Calculated properties

- 4H-carborundum, V_Si-P_Si associate, on the hexagonal site of Si and the quasi-cubic site of Si, net spin 2 μB at charge -1 and 1 μB at charge -2: r2SCAN + one-dimensional multiphonon theory with HSE06 coupling (remark: from an extrapolated curve; other routes probably dominate; such values missed their lab check badly, and real capture can be far faster) direct multiphonon hole capture cross-section at 300 K, charge state -2 9.4e-24 cm²
- baddeleyite (zirconium(IV) oxide), vanadium substituting for Zr, net spin 0 μB at charge +1 and 1 μB at charge 0: HSE06 + one-dimensional multiphonon theory (remark: the host also self-traps holes; depends on where the coupling is taken; such values missed their lab check badly, and real capture can be far faster) direct multiphonon hole capture cross-section at 300 K, charge state 0 1.1e-16 cm², direct multiphonon hole capture cross-section at 150 K, charge state 0 7.7e-17 cm², direct multiphonon hole capture cross-section at 450 K, charge state 0 1.8e-16 cm², direct multiphonon hole capture coefficient at 300 K for the defect in charge state 0 7.1e-10 cm³/s, E_a(σ_p) near 300 K, q = 0 before capture 0.03 eV
- wurtzite gallium mononitride (P6₃mc, No. 186), Nᵢ-Sc_Ga associate, net spin 1 μB at charge 0 and 0 μB at charge -1: r2SCAN + one-dimensional multiphonon theory with HSE06 coupling (remark: other routes probably dominate; depends on where the coupling is taken; such values missed their lab check badly, and real capture can be far faster) direct multiphonon hole capture cross-section at 300 K, charge state -1 4.7e-17 cm²
- HfO2 (Pca21), C on O's site, on the O site with 4 Hf neighbours at a mean 2.18 Å, net spin 0 μB at charge +4 and 1 μB at charge +3, in a metastable form at charge +4: HISS + one-dimensional multiphonon theory with HSE06 coupling (remark: it has rearranged away from the named sites; from an extrapolated curve; other routes probably dominate; such values missed their lab check badly, and real capture can be far faster) σ_n(T = 300 K) for direct multiphonon capture of an electron at a defect of charge +4 2.4e-24 cm²
- tetragonal strontium titanium trioxide, V_Ti defect, net spin 1 μB at charge -3 and 0 μB at charge -4: DD-r2SCAN + one-dimensional multiphonon theory with HSE06 coupling (remark: one charge is never the lowest (negative U); depends on the cell's size; may include a distortion of the host itself; from an extrapolated curve; other routes probably dominate; such values missed their lab check badly, and real capture can be far faster) direct multiphonon hole capture cross-section at 300 K, charge state -4 2.6e-18 cm²
- α-aluminum(III) oxide (R3̄c, No. 167), Re_Al defect, net spin 0 μB at charge +4 and 1 μB at charge +3: DD-r2SCAN + one-dimensional multiphonon theory with HSE06 coupling (remark: an unsure charge correction; the carrier changes its orbital on the way; the repulsion is overstated; such values missed their lab check badly, and real capture can be far faster) direct multiphonon hole capture cross-section at 300 K, charge state +3 5.5e-24 cm²
- wurtzite zinc monoxide (P6₃mc, No. 186), Hᵢ-N_O associate, net spin 1 μB at charge +3 and 0 μB at charge +2: r2SCAN + one-dimensional multiphonon theory with HSE06 coupling (remark: one charge is never the lowest (negative U); the pair isn't bound at some charges; one charge would lose its carrier to a band; from an extrapolated curve; other routes probably dominate; such values missed their lab check badly, and real capture can be far faster) σ_n(T = 300 K) for direct multiphonon capture of an electron at a defect of charge +3 3.6e-18 cm²